r2SCAN with half a core hole gives an O atom (neighbours Ga at 1.86 Å (which has 5 O), In at 2.02 Å (6 O), In at 2.11 Å (6 O)) in InGaZnO4 (amorphous) (defect-free, melt-quenched sample 6, broadened by 1 eV, energy scale aligned to the experimental peak of ZnO) (remark: such values missed their lab check; a learned potential made the glass) an onset of the O K-edge absorption (where the cross-section reaches 0.25 Mb) of 531.67 eV, a centroid of the O K-edge absorption (over 528 to 548 eV) of 538.98 eV, a peak energy of the O K-edge absorption (1st of 3 peaks) of 533.7 eV, a peak energy of the O K-edge absorption (2nd of 3 peaks) of 539.2 eV and a peak energy of the O K-edge absorption (3rd of 3 peaks) of 545.5 eV.
rev-vdW-DF2 gives the band of the O-H stretch of hydrogen-bonded OH bonded to Si (the higher in wavenumber of 2 such; one mode per cell) at the reacting site after the step O-H* + SiH3(NiPr2) → O-SiH3* + HNiPr2 on amorphous SiO2 with a surface OH density of 4.1 nm⁻² (supercell cross-section 1.5 nm²) (remark: such values missed their lab check in r2SCAN+rVV10; one small patch, and a learned potential made the glass; the product may have lower forms) a harmonic wavenumber of 3429 cm-1.
r2SCAN+rVV10 gives a freestanding 6-cation-layer (-201) slab cleaved from bulk C2/m β-Ga2O3 (2×1 slab with HCl adsorbed on both sides, 2 per 45 Å² on each, indexed to a 12.2 × 3.0 × 5.8 Å cell) (remark: not checked against measurements) an effective coordination number in cation layer 1 (counted from the surface, mean of both faces) of 4.7, an effective coordination number in cation layer 2 (counted from the surface, mean of both faces) of 4.9 and an effective coordination number in cation layer 3 (counted from the surface, mean of both faces) of 4.9.
PBEsol ΔSCF on r2SCAN+rVV10 geometries gives an O atom (bonded to H and S) of intact adsorbed MeSO3H on bare Ru(0001) surface (0.99 nm⁻² coverage) (remark: its lab check passed, but had no case like this; at best metastable, as a reacted form is lower) a core-level O 1s binding energy (from the Fermi level, calibrated to one measured line) of 533.49 eV.
r2SCAN with HSE06 band edges predicts that the point defect Cr_{i} in diamond cubic Si (Fd-3m) (Δμ_i = 0 for all elements, relative to the elemental phases) (remark: a lower state may be missing) has a formation energy with Fermi level in mid gap of 1.61 eV and a most stable charge with Fermi level in mid gap of 1 e.
r2SCAN on HSE06 geometries gives interstitial H next to interstitial O in HfZrO4 (Pc) (polar orthorhombic phase, Hf and Zr in alternate (001) planes, charge 0, spin 1/2, about C1 symmetry, nucleus: O with 2 O at 2.05 to 2.30 Å, 2 Hf at 2.08 to 2.13 Å and 1 Zr at 2.23 Å, part of the defect and with the most spin) (remark: this charge is never the stable one) a quadrupole coupling eQVzz/h of ¹⁷O of -7.87 MHz and a net spin on the atom (in its Voronoi cell) of 0.537 electrons.
HISS gives the point defect Al_{Hf} in baddeleyite-type HfO2 (M_tot = 1 μ_B at q = 0, M_tot = 0 μ_B at q = -1) (remark: the same atoms are lower as another defect; the carrier changes its orbital on the way; such barriers missed their lab check, and real ones can be far lower) a Marcus capture barrier (electron capture at charge 0) of 2.09 eV.
optB88-vdW//rev-vdW-DF2 gives CH2NC* → CH2* + CN* on Mo(110) (remark: not checked against measurements) a reaction energy (each species adsorbed separately) of -1.15 eV.
r²SCAN gives the Rh adatom on fcc Rh(100) (ideal cut) (remark: not checked against measurements; may include the magnetism of the slab's underside; uses lower magnetic states in which it wasn't relaxed) a Vineyard attempt frequency of 2.7 THz and a magnitude of the saddle's imaginary frequency of 2.3 THz.
r2SCAN with semicore states predicts that an O atom (bonded to 3 In and 1 Ga at 1.89 to 2.30 Å) in amorphous In-Ga oxide (In:Ga = 1:1) (defect-free, quenched sample 3) (remark: such values missed their lab check; a learned potential made the glass) has a quadrupole coupling C_Q of ¹⁷O of 2.49 MHz.
harmonic transition-state theory on r2SCAN+rVV10//rev-vdW-DF2 gives the reaction Ti(CH3CH(CH3)O)(CH3C(CH3)O)* → Ti(CH3CH(CH3)O)* + CH3C(CH3)O* on Al-terminated Al3Ti(110) (remark: the same calculation in rev-vdW-DF2 missed its lab check on barriers; may include the slab's own magnetism; the program warned about an electronic state; the saddle has no imaginary mode on a rigid slab) a log10 of the forward rate constant in s⁻¹ (200 °C) of -1.9, a log10 of the forward rate constant in s⁻¹ (300 °C) of 0.7 and a log10 of the forward rate constant in s⁻¹ (400 °C) of 2.5.
HSE06 on r2SCAN+rVV10 geometries gives wurtzite AlN alloyed with Mg and Ti at 12.5% and 12.5% of the cation sites, respectively (fully relaxed, single Al36Mg6Ti6N48 SQS) (remark: this method missed its lab check) a calculated band gap (counting any defect levels) of 2.62 eV.
harmonic transition-state theory on r2SCAN+rVV10//rev-vdW-DF2 predicts that the elementary step CH3CHCH* + * → CH2CHCH* + H* on tetragonal MoSi2(112) with Si termination (remark: the same calculation in rev-vdW-DF2 missed its lab check on barriers) has a log10 of the forward rate constant in s⁻¹ (200 °C) of 6.1, a log10 of the forward rate constant in s⁻¹ (300 °C) of 7.0, a log10 of the forward rate constant in s⁻¹ (400 °C) of 7.7 and a log10 of the backward rate constant in s⁻¹ (300 °C, per site at unit coverages) of 3.8.
r²SCAN gives Al2 Au1 (Fm-3m) (fluorite lattice, pulled along [100], free to deform laterally and in shear) a strain energy (at 15% tensile strain) of 85.7 meV/atom.
RPBE//rev-vdW-DF2 gives the reaction Ti(CH3)Cl3(g) + 4 SiH2I2(g) → TiSi2(s) + 3/2 SiCl2(g) + 1/2 SiI2(g) + CH4(g) + 7 HI(g) (remark: this method missed its lab check, putting depositions too far uphill) an electronic reaction energy of 6.02 eV, a reaction free energy with each gas at 1 bar (200 °C) of 2.82 eV, a reaction free energy with each gas at 1 bar (300 °C) of 2.22 eV and a reaction free energy with each gas at 1 bar (400 °C) of 1.62 eV.
HSE06 on r2SCAN geometries predicts that an In atom (neighbours O at 2.13, 2.19, 2.20 and 2.30 Å; H at 1.77 Å; nearest metal Ga at 2.92 Å; 1.77 Å from the defect) at an O vacancy holding one H (charge -1; as H on metal; the missing O was bonded to 2 In and 1 Zn; nearest metals In at 2.0 Å, Zn at 2.3 Å, In at 2.5 Å, Ga at 2.8 Å and Ga at 3.4 Å) in amorphous In-Ga-Zn oxide (In:Ga:Zn = 3:2:1) (remark: such values missed their lab check, which had only other elements; a learned potential made the glass; it may ionize in a larger cell; metals trap two of the electrons, and in HSE06 such forms are almost never as stable as charge +1) has a quadrupole coupling C_Q of ¹¹⁵In of -333 MHz and a field-gradient asymmetry η of 0.14.
rev-vdW-DF2 gives an adsorbed O atom on the Ir(111) surface (most favorable site of the most weakly adsorbed atom at a surface coverage of 5.2 O atoms per nm² (3 per supercell), the rest left on the surface) a vibrational frequency of O in the fixed host (lowest of three modes) of 337 cm⁻¹, a vibrational frequency of O in the fixed host (middle of three modes) of 340 cm⁻¹ and a vibrational frequency of O in the fixed host (highest of three modes) of 508 cm⁻¹.
r2SCAN+rVV10 gives a restructured amorphous Si3N4 surface bearing NH2 and NH following exchange of 2.6 NH2 per nm² for bromine (1.16 nm^2 surface supercell) (remark: one patch of a glass that a learned potential made) a highest occupied level of the slab's upper half (relative to vacuum) of -5.99 eV and a lowest unoccupied level of the slab's upper half (relative to vacuum) of -1.63 eV.
r2SCAN+rVV10//rev-vdW-DF2 gives the (10-10) surface of Ti5Si3 (P63/mcm) (outer planes as cut: Ti2/Ti2Si2/Ti2/Ti2 at depths of 0.0/1.6/3.2/3.8 Å) (remark: not checked against measurements) a surface energy (at mid-range chemical potentials) of 2.97 J/m2.
LC-ωPBE-D3(BJ)/SMD//B3LYP-D4 with no outer waters predicts that the aqueous equilibrium [WO3(OH)]⁻ + HF + H2O ⇌ [WO2F(OH)2(H2O)]⁻ (remark: not checked against measurements, and ωB97M-V/SMD's mean absolute error on binding constants is 8.1 log units) has a log10 of the equilibrium constant at 25 °C of 5.2.
LAK on r2SCAN geometries predicts that an In atom (bonded to 5 O at 2.05 to 2.24 Å) in amorphous phase of In-Ga-Zn-O with 2:2:1 cation stoichiometry (sample 2, generated by quenching, no defect introduced) (remark: such values missed their lab check, which had only other elements; a learned potential made the glass; the sign means little, as η is near 1) has a quadrupole coupling C_Q of ¹¹⁵In of -151 MHz.
BEEF-vdW on rescaled rev-vdW-DF2 geometries gives one Mo atom filling a monovacancy 4.6 Å beneath the W(100) surface (remark: the same calculation in rev-vdW-DF2 missed its lab check on pure metals) a substitution energy (Mo taken from solid Mo, W returned to solid W) of -0.05 eV.
HISS gives an Al dangling bond (backed by three N) near the interface of Si3N4 on the polar faces of Al0.25Ga0.75N (0.7 Å into the Al0.25Ga0.75N from interface 1, the metal face, (0001), of Al0.25Ga0.75N against Si3N4) (remark: one site in one model; one charge is only metastable; the same calculation in HSE06 failed its lab check on Si and SiC) a transition level above valence band of Al0.25Ga0.75N (0/-1) of 4.69 eV.
ωB97X-D3(BJ) predicts that the transition state of the gas-phase reaction Hf(N(CH3)2)3Cp + cyclo[CH2SiH2CH2SiH2] → Hf(CH2SiH2CH2SiH2N(CH3)2)(N(CH3)2)2Cp (singlet path; second reactant: a molecular model of a carbosilane ring of two Si; surface modeled: a low-k organosilicate) (remark: another of the model's groups binds in the highest saddle, which may lie too low) has a magnitude of the imaginary frequency of 166 cm-1, a Hf-Si distance (additional bond between the two reactants) of 2.87 Å, a Hf-Si Mayer bond order (additional bond between the two reactants) of 0.25, a Hf-H distance (additional bond between the two reactants) of 2.33 Å, a Hf-H Mayer bond order (additional bond between the two reactants) of 0.21 and a total Hirshfeld charge on the first reactant's atoms of 0.11 e.